DFT results

| formula | case | method | remark | segregation energy from its most stable site in bulk Cu (negative if bound) [eV] |
|---|---|---|---|---|
| Hf diffusion along the Σ11 (113)[1-10] symmetric tilt grain boundary in fcc Cu | - | r2SCAN | this method missed its lab check | -0.39 |
| Co diffusion along the coincidence interface of Cu(111) with C-terminated 3C-SiC(-1-1-1) | periodic interface cell with 13:9 surface cells, 13.9° between the lattices, SiC strain -1.4% × -1.4% | PBEsol | the same calculation in r2SCAN missed its lab check; an idealized interface | -0.14 |